MnO₄V₂ (space group Fd3̄m) | r2SCAN+D4 | aggregate shear modulus 47.2 GPa | isotropic modulus of elasticity E 130 GPa | ν (polycrystalline) 0.379 | elastic stiffness coefficient c11 218 GPa | elastic stiffness coefficient c12 161 GPa | elastic stiffness coefficient c13 161 GPa
sodalite-type Al₆Ca₄O₁₆W (space group I4̄3m) | r2SCAN+D3 (remark: D3 may have made this false) | aggregate shear modulus 36.4 GPa | isotropic modulus of elasticity E 96.1 GPa | ν (polycrystalline) 0.321 | elastic stiffness coefficient c11 115 GPa | elastic stiffness coefficient c12 77.2 GPa | elastic stiffness coefficient c13 77.2 GPa